According to r²SCAN+rVV10, the band of the skeletal bend at C bonded to three C and Ru (2 modes per cell) at the reacting site before the step O-Ru(EtCp)* + N2H4 → O-Ru(NHNH2)* + EtCpH (earlier: Ru(EtCp)(dmpd) binds at O-H and loses dmpd as Hdmpd; dmpd = 2,4-dimethylpentadienyl) on OH-terminated α-cristobalite SiO2(101) with 4.9 single Si-OH groups per nm² (1.6 nm² supercell) (remark: such values missed their lab check in r2SCAN+rVV10) has a lowest harmonic normal-mode frequency within the band of 600 cm⁻¹ and a ν̃_harm of the band's highest-wavenumber component of 630 cm⁻¹.